DFT results

We ran optB88-vdW on rev-vdW-DF2 geometries on an ordered monolayer of the phosphonic acid C10H6F17O3P (R-PO(OH)2 → RPO3H* + ½ H2, R = 1H,1H,2H,2H-perfluorodecyl) on bare (100)-oriented copper surface (3.16 molecules per nm², 1 per cell) (remark: this kind of calculation missed its lab check; such changes were mostly too negative; noisy by about 0.05 eV) and found that its ΔWF upon coating is 0.28 eV.